Computed values

## Ca$_{2}$TaTiO$_{6}$ in R3
PBEsol+DMFT results
largest lasting moment of a d shell in the paramagnet: 0.408 μB
largest instantaneous moment of a d shell: 1.318 μB
mass enhancement of the quasiparticles: 1.649